Computed values

r2SCAN meta-GGA gives Li$_\text{Nb}$ in L10 NbIr (1 out of 16) a unit-cell parameter a of 2.869 Å, a c of 3.820 Å, a mean dopant-site bond length (CN = 12) of 2.760 Å and a relative change in volume per atom of -0.773 %.
DFT (PBEsol) predicts that the (11-20) surface of CsNdS2 [R-3m] (6.3 Å film) has an E$_{vac}$ − E$_{VBM}$ of 3.24 eV.
HSE06 hybrid DFT gives Rb$_{2}$KAs [P6$_{3}$/mmc] a calculated widest band gap in the vicinity of the Fermi level of 0.500 eV and a calculated E$_{gap}$ (HOMO-LUMO) of 0.500 eV.
PET-OMat-S (machine-learned potential) gives Au8Ag3Ga2 [Cmmm] a ΔH$_{f}$ of -0.08 eV per atom.
HSE06 hybrid DFT gives the (110) surface of Nb6CP2 [C2/m] (6.3 Å film) (remark: doubtful: it includes the strain energy of another functional's geometry) an E$_{surf}$ of 2.81 J/m2.
HSE06 hybrid DFT predicts that Pb$_\text{In}$ in NbIn [I4/mmm] (1 out of 12) (remark: doubtful: the cells may differ in a second way, such as a distortion that only some of them made, so their differences needn't come from the stated change) has a substitution energy of 0.25 eV.
DFT (PBEsol) gives neutral V$_\text{Cd}$ in CdO [Pm$\bar{3}$n] (24-atom host supercell, Cd-rich regime) an E$_{form}$ of 4.72 eV.
MS0 gives a (010)-oriented Pd$_{3}$Au$_{4}$ surface [Immm] (7.9 Å thick layer) a work function φ of 5.19 eV.
AM05 predicts that neutral Y$_\text{i}$ in Y$_{2}$CuSe [P2$_{1}$/m] (32-atom host supercell, chemical potentials taken from the elemental phases) (remark: doubtful: it includes the strain energy of another functional's geometry) has an E$_{form}$ of 3.10 eV.
DFT (PBEsol) gives a (001)-oriented VGa$_{2}$Al$_{8}$ surface [P$\bar{1}$] (20.8 Å thick layer) an E$_{surf}$ of 1.09 J/m2.
r2SCAN meta-GGA predicts that Ru$_{3}$Co$_{2}$Rh$_{3}$ [Pmm2] has a V/N of 13.1 Å³/atom.
r2SCAN meta-GGA gives the (001) surface of Sr8Ca [I4/mmm] (11.8 Å film) an average DOS within approximately ±0.2 eV of the Fermi level of 1.283 states/eV per atom.
r2SCAN meta-GGA predicts that a (111)-oriented Nb$_{2}$Ru$_{6}$B surface [Fm$\bar{3}$m] (18.2 Å thick layer) has a mean nearest-neighbour (NN) spacing of 2.191 Å, a film thickness t from the outermost nuclear positions of 15.90 Å and a minimum distance between any two atoms of 2.019 Å.
HISS gives a (101)-oriented Ti$_{2}$Co$_{2}$Cu surface [P4/mbm] (10.5 Å thick layer) a calculated E$_{gap}$ of 0.00 eV.
DFT-LDA gives CsAgTeCl$_{6}$ [P312] a calculated minimum direct band gap of 2.153 eV.
r2SCAN meta-GGA predicts that S$_\text{Te}$ (site 1 of 2) in Y$_{4}$SnPTe$_{2}$ [P2/m] (1 out of 8) has a substitution energy of -0.53 eV.
DFT (PBEsol) predicts that SrTaIr$_{2}$Al [I$\bar{4}$m2] has an elastic modulus C$_{33}$ of 199.4 GPa, an elastic modulus C$_{44}$ of 39.65 GPa, a Poisson's ratio (Voigt–Reuss–Hill average) of 0.368, a v$_{L}$ (polycrystal) of 4.096 km/s, a v$_{t}$ (polycrystal) of 1.871 km/s and a Debye temperature Θ$_{D}$ from the average sound velocity of 232.3 K.
r2SCAN meta-GGA predicts that As$_\text{S}$ (site 3 of 3) in MgCdSSe [P3m1] (1 out of 9) has a substitution energy of 3.14 eV.
SOGGA predicts that LaCo$_{2}$Ga$_{5}$ [Immm] has a ΔH$_{f}$ of -0.51 eV per atom.
PBEsol+DMFT gives Pd$_{2}$NiZn [Fm$\bar{3}$m] a maximum long-time d-shell magnetic moment in the paramagnetic phase of 0.840 μB and a highest instantaneous on-site magnetic moment of the d electrons of 1.026 μB.
DFT (PBEsol) predicts that a (11$\bar{2}$0)-oriented Sc$_{2}$ZrO surface [P6$_{3}$/mmc] (4.7 Å thick layer) has an E$_{surf}$ of 1.59 J/m2.
r2SCAN meta-GGA predicts that Ba$_{2}$ZnAl [R3m] has a V/N of 41.1 Å³/atom.
HSE06 hybrid DFT predicts that Ag$_\text{Zn}$ in SrPtCuZn [R3m] (1 out of 8) has an average DOS within approximately ±0.4 eV of the Fermi level of 0.316 states/eV per atom.
HISS+SOC predicts that the (11-20) surface of CdZn3S2Te2 [P3m1] (6.2 Å film) has a calculated E$_{gap}$ of 2.89 eV.
PET-OMat-S (machine-learned potential) gives Co$_\text{Ni}$ (site 1 of 2) in RhNi$_{3}$Al$_{4}$ [P4/mmm] (1 out of 12) a substitution energy of 0.16 eV.
PBEsol+SOC gives a (110)-oriented RuCo$_{2}$Al surface [Fm$\bar{3}$m] (4.1 Å thick layer) a calculated E$_{gap}$ of 0.00 eV.
DFT-LDA predicts that the (100) surface of ZrIr2In [I4/mmm] (6.4 Å film) (remark: doubtful: it includes the strain energy of another functional's geometry) has an E$_{surf}$ of 2.28 J/m2.
HSE06 hybrid DFT gives InAuCuBi [P3m1] an average DOS within approximately ±0.4 eV of the Fermi level of 0.310 states/eV per atom.
rigid-ion Morse (force field) predicts that ordered Mg$_{0.375}$Zn$_{0.625}$O [Pm] has a V/N of 11.8 Å³/atom.
HSE06 hybrid DFT predicts that a (100)-oriented YRu$_{2}$GeSi surface [I4mm] (4.2 Å thick layer) (remark: doubtful: it includes the strain energy of another functional's geometry) has an E$_{surf}$ of 2.25 J/m2.
r2SCAN+D3(BJ) predicts that a neutral Sᵢ center in monoclinic WVS₂Se₂ [No. 6] (supercell of 24 atoms) has an average DOS within approximately ±0.4 eV of the Fermi level of 0.243 states/eV per atom, a spin polarization around the Fermi energy of -27.93 %, a net μ$_{spin}$ per cell of 3.604 μB and a maximum local spin moment of 0.953 μB.
HSE06 hybrid DFT gives YCo$_{2}$Ge$_{2}$ [P4/nmm] an average DOS within approximately ±0.2 eV of the Fermi level of 0.547 states/eV per atom.